(11-20)-oriented Zr2TiVC4 surface (space group R3m), 7.9 Å thick film; r²SCAN; work function: 3.52 eV